First-principles data

PW91 predicts that the (100) surface of PtPdGeSi [Pmn21] (slab thickness = 8.9 Å) (remark: doubtful: it includes the strain energy of another functional's geometry) has an E_surf of 1.26 J m⁻².
PBEsol gives the (11-20) surface of thallium bismuth disulfide [R-3m] (slab thickness = 4.1 Å) an E_surf of 0.26 J m⁻².